{"compound": "P on Si's site with added H near the interface of nitrided SiO2 on 4H-SiC(11-20)", "system": "2.2 Å on the 4H-SiC side of interface 1", "method": "HISS", "remark": "one site in one model; its depth differs with its charge; the same calculation in HSE06 missed its lab check", "(+2/0) charge transition level above the VBM of 4H-SiC [eV]": 2.55}
{"compound": "interstitial oxygen near the 4H-SiC(0001)/Al2O3 interface", "system": "5.0 Å from interface 2 into the 4H-SiC, C-face (000-1) 4H-SiC in contact with Al2O3, 1×C + 2×Si bonds for Q = +2, 3×Si bonds for Q = -2", "method": "HSE06", "remark": "one site in one model; this method missed its lab check", "(+1/0) charge transition level above the VBM of 4H-SiC [eV]": 0.13, "+1/0 transition level below the CBM of 4H-SiC [eV]": 3.01, "defect level (+1/0) above E_V of a-Al2O3 [eV]": 2.68, "(+1/0) charge transition level below the CBM of amorphous Al2O3 [eV]": 2.76}